1. acac adsorbed on Rh(100), acac: acetylacetonate: rev-vdW-DF2 total net Bader charge summed over the adsorbate atoms -0.68 e, adsorption-induced work function change at a coverage of one adsorbate per 1.16 nm² -0.54 eV, harmonic ν_max of the adsorbate 3056 cm^-1
2. acetylacetone (enol) adsorbed on a free monolayer of MoSe2, coverage 0.66 per nm², intact: r2SCAN+rVV10 q_ads (Bader, net) -0.02 e, adsorbate-induced shift of the vacuum level -0.17 eV
3. EtSH adsorbed on bare tetragonal SrTiO3(001), SrO-ended, molecular adsorption, coverage 0.83 nm⁻²: r2SCAN+rVV10 (remark: the real surface's reconstruction is left out; at best metastable, as a reacted form is lower in r2SCAN+rVV10) q_ads (Bader, net) -0.05 e, adsorbate-induced shift of the vacuum level -0.24 eV
4. C2H5 adsorbed on Mo(110) precovered with 2.7 CH2CHCH2 per nm², 1.12 nm² cell: rev-vdW-DF2 total net Bader charge summed over the adsorbate atoms -0.55 e, ΔΦ_ads -0.28 eV, harmonic ν_max of the adsorbate 3003 cm^-1
5. Ru(CO)4* on O-precovered Ru(0001), 5.9 O nm⁻², periodic surface cell of 1.02 square nanometres: rev-vdW-DF2 total net Bader charge summed over the adsorbate atoms -0.30 e, ΔΦ_ads 0.04 eV, harmonic ν_max of the adsorbate 2050 cm^-1
6. Pt(MeCp)Me3 adsorbed on amorphous HfO2 with 6.7 F per nm², molecular adsorption, coverage 0.84 nm⁻²: r2SCAN+rVV10 (remark: one small patch, and a learned potential made the glass; the surface is metastable, as it has a lower form) q_ads (Bader, net) 0.06 e, adsorbate-induced shift of the vacuum level -0.37 eV
7. Al(N(CH3)2)Cl adsorbed on Al/Cu-terminated η2-CuAl(001) (axes b < c < a): rev-vdW-DF2 total net Bader charge summed over the adsorbate atoms -0.10 e, adsorption-induced work function change at a coverage of one adsorbate per 1.23 nm² 0.29 eV, harmonic ν_max of the adsorbate 3005 cm^-1
8. Al(CH3CH(CH2)CH3) adsorbed on Al/Cu-terminated θ-CuAl2(101): rev-vdW-DF2 total net Bader charge summed over the adsorbate atoms 0.43 e, adsorption-induced work function change at a coverage of one adsorbate per 1.41 nm² -0.16 eV, harmonic ν_max of the adsorbate 3003 cm^-1
9. Hf(NEtMe)4 adsorbed on bare bixbyite In2O3(111), molecular adsorption, coverage 0.56 nm⁻²: r2SCAN+rVV10 q_ads (Bader, net) 0.18 e, adsorbate-induced shift of the vacuum level -0.74 eV
10. GaMe3 adsorbed on bare 4H-SiC(11-20), molecular adsorption, coverage 0.93 nm⁻²: r2SCAN+rVV10 (remark: partly dissociated, with a bond stretched by over 18%; at best metastable, as a reacted form is lower in r2SCAN+rVV10) q_ads (Bader, net) -0.36 e, adsorbate-induced shift of the vacuum level -1.47 eV
11. (1,3-cyclohexadiene)(methylcyclopentadienyl)iridium adsorbed on bare Ir(111), molecular adsorption, coverage 0.98 nm⁻²: r2SCAN+rVV10 (remark: partly dissociated, with a bond stretched by over 18%) q_ads (Bader, net) 0.10 e, change in work function on adsorption (ΔΦ) -1.74 eV
12. SiH3N(CH3)2 adsorbed on Si-terminated TaSi2(10-12) precovered with 15.7 F per nm², 1.53 nm² cell: rev-vdW-DF2 (remark: the surface itself rearranges; the layer rearranges into a lower form than its reference; it may split as it lands; the layer has a lower arrangement that the search missed; the search may have missed a lower arrangement of the layer; may include a further rebuilding of the surface) total net Bader charge summed over the adsorbate atoms 0.16 e, ΔΦ_ads -1.18 eV, harmonic ν_max of the adsorbate 3041 cm^-1
13. ZnEt2 adsorbed on amorphous Ta2O5 with 4.7 OH per nm², molecular adsorption, coverage 0.79 nm⁻²: r2SCAN+rVV10 (remark: one small patch, and a learned potential made the glass; the surface is metastable, as it has a lower form) q_ads (Bader, net) 0.01 e, adsorbate-induced shift of the vacuum level 0.47 eV
14. H* on Ni/Si-terminated NiSi(111) bearing 2.6 H* per nm², periodic surface cell of 1.16 square nanometres: rev-vdW-DF2 total net Bader charge summed over the adsorbate atoms -0.63 e, ΔΦ_ads 0.00 eV, harmonic ν_max of the adsorbate 2012 cm^-1